Crystal & System & Method & Remark & Thermochemical threshold energy at 0 K [eV] \\
\hline
NH$_{2}$⁻ + GaH$_{2}$ fragmentation channel in DEA to gaseous GaH$_{2}$(NH$_{2}$) & - & r2SCAN-D4//ωB97X-D3(BJ) & not checked against measurements & 3.26 \\
gas-phase reaction e + Ni(N$_{2}$) → N$_{2}$⁺ + Ni + 2e & - & r2SCAN-D4//ωB97X-D3(BJ) & not checked against measurements; an electronic state is unsure & 16.45 \\
gas-phase dissociative electron attachment e⁻ + nOctSH → CH3CH2CH2CH2CH2CH2CH2CH2⁻ + SH & parent molecule: 1-octanethiol & ωB97M-V//ωB97X-D3(BJ) & not checked against measurements & 3.15 \\
the gas-phase ion-pair formation e⁻ + Sn(OH)(dmamp) → Sn(dmamp)⁺ + OH⁻ + e⁻ & dmamp: 1-dimethylamino-2-methyl-2-propoxo & PBE0-D3(BJ)//ωB97X-D3(BJ) & not checked against measurements & 7.77 \\
gas-phase dissociative ionization e⁻ + tBuSH → tBu⁺ + SH + 2 e⁻ & parent molecule: tert-butanethiol & ωB97M-V//ωB97X-D3(BJ) & not checked against measurements & 9.66 \\
the gas-phase dissociative ionization e⁻ + Zn(CH2Ph)Cl → ZnCl⁺ + CH2Ph + 2 e⁻ & - & PBE0-D3(BJ)//ωB97X-D3(BJ) & not checked against measurements & 11.48 \\
the gas-phase dissociative electron attachment e⁻ + SnHCl → SnH + Cl⁻ & - & CCSD(T)//ωB97X-D3(BJ) & not checked against measurements & 0.28 \\
Cl⁻ formation from gaseous RuOCl$_{3}$ by electron-induced ion-pair dissociation, leaving RuOCl$_{2}$⁺ & - & CCSD(T)//ωB97X-D3(BJ) & not checked against measurements; some of this molecule's thresholds have a large triples correction & 8.47 \\